First-principles data

- tetragonal FeCo<sub>2</sub>PtN (No. 123), neutral H in an interstitial position (H<sub>i</sub>), 30-atom supercell, referenced to the pure elements: PET-OMat-S (machine-learned potential) energy of formation 0.4 eV